formula; symmetry; case; theory; remark; result
interstitial selenium atom inside an isolated WSe2 monolayer (2H polytype) with both in-plane lattice constants reduced by 2%; -; -; r2SCAN+rVV10; "the same atoms are lower as another defect; not checked against measurements"; binding energy of the free neutral atom to the sheet (positive if bound) -4.60 eV
TiO2 (anatase, 16 f.u.) with Ti partially replaced by 1 Sc and 1 Ta; -; lowest arrangement found, stress-free, space group Pmm2, the ideal anatase cell's axes a ≤ b; PBEsol on r2SCAN+rVV10 geometries; this method missed its lab check; "optical dielectric constant ε_opt (E ∥ a) 6.58; high-frequency dielectric constant along b 6.55; optical permittivity ε_∞ along c 5.98"
an O vacancy in amorphous InGaZnO4 of low density (5.53 g/cm³); -; 168-atom sample no. 5, Fermi level at the conduction band minimum, against ½O2; DD-PBE0; "a learned potential made the glass; not checked against measurements; corrected for the glass's own relaxation"; ΔE_f(min) + ΔE_m(long-range) for charge state +2 4.94 eV
the reaction CH3C(C)O* → CH3CC* + O* on Cu(111); -; -; optB88-vdW//rev-vdW-DF2; not checked against measurements; Δ_rE for separately adsorbed species 0.25 eV
fluorinated α-Al2O3(0001) with 15.3 F/nm²; -; reaction Al* + 3 F* → Al vacancy + AlF3(g) at a top Al atom (originally bonded to 3 O and 3 F), 1.37 nm² cell; ωB97M-V//r2SCAN+rVV10; not checked against measurements; etch product desorption energy 4.67 eV
α-cristobalite SiO2(101) terminated by 4.9 non-geminal single silanol groups per nm²; -; "reaction O-Mo(NMe2)3* + H2O → O-Mo(NMe2)2(OH)* + HNMe2 (co-reactant's ligand exchange; following O-H* + Mo(NMe2)4 → O-Mo(NMe2)3* + HNMe2; the grafted Mo is bonded to one O of the surface), 1.63 nm² cell"; r2SCAN+rVV10; -; "R(Mo-O) in the transition-state geometry, new bond 2.43 Å; R(H-O) in the transition-state geometry, new bond 1.62 Å; R(H-N) in the transition-state geometry, new bond 1.45 Å; transition-state interatomic distance of the O–H bond broken in the reaction, smaller of two values 1.00 Å; transition-state interatomic distance of the O–H bond broken in the reaction, larger of two values 1.10 Å; d(Mo–N) at the TS (bond cleaved) 2.07 Å"
rock salt GaN with Zn on 4.17% of the cation sites and Nb on 2.08% of the cation sites; -; stress-free, one quasi-random Ga45Zn2NbN48 cell; LDA; not checked against measurements; lattice parameter a 4.194 Å
amorphous Si3N4 with 4.3 NH2 and 4.3 NH per nm²; -; "reaction EtOH → OEt* + H* (by O-H scission, opening one of the surface's Si-N bonds; EtOH = ethanol), 1.16 nm² cell, gas at 10 Pa"; transition-state theory on rev-vdW-DF2//r2SCAN+rVV10; "this method missed its lab check on sticking probabilities; its edge-sharing tetrahedra may be unusually reactive; one patch of a glass that a learned potential made; the product can fall back, so it assumes a further step that takes 1 s; the slab has a lower form"; "log₁₀ of the net reaction rate per surface site (s⁻¹) at 150 °C, side reactions ignored -5.9; log₁₀ of the net reaction rate per surface site (s⁻¹) at 250 °C, side reactions ignored -5.0; log₁₀ of the net reaction rate per surface site (s⁻¹) at 350 °C, side reactions ignored -5.9; log₁₀ of the net reaction rate per surface site (s⁻¹) at 450 °C, side reactions ignored -6.8"
NiAl(110) (clean surface); -; "surface Ni atom (bonded to 6 Al and 4 Ni, and to O of the adsorbate; 0.1 Å below the adsorbate-free surface's top heavy atom) beside reacted acetic acid (split into C2H3O (on Al and Ni) and OH (on Al and Ni)), coverage 1.08 per nm²"; r2SCAN ΔSCF on r2SCAN+rVV10 geometries; "its lab check passed, but had no case like this; other products may be lower"; "Ni 2p3/2 core-electron binding energy (CEBE) from E_F on a scale anchored to one measured line 852.37 eV; Ni 2p3/2 core-level shift with respect to the substrate line -0.50 eV; initial-state contribution to the Ni 2p3/2 core-level shift relative to the substrate peak -0.31 eV; Ni 2p3/2 XPS shift due to final-state effects, measured from the substrate's own peak -0.19 eV"
am-Ga2O3; -; "Ga atom (bonded to 5 O; 3.26 Å from the defect) at interstitial H (charge +1; as a hydroxyl; nearest metals Ga at 2.3 Å, Ga at 2.4 Å, Ga at 2.5 Å, Ga at 2.7 Å and Ga at 3.1 Å)"; LAK on r2SCAN geometries; "such values missed their lab check; a learned potential made the glass"; ⁷¹Ga QCC (C_Q) -7.1 MHz
MoO(OH)Cl2* → MoO2Cl2* + H* on the Si-terminated (10-11) surface of hexagonal MoSi2; -; -; rev-vdW-DF2; this method missed its lab check; activation barrier relative to the adsorbed reactant 0.63 eV
Li2CuAs; P63/mmc, No. 194; r2SCAN structure; HSE06; -; mean Fermi velocity v_F 4.75 ×10⁵ m/s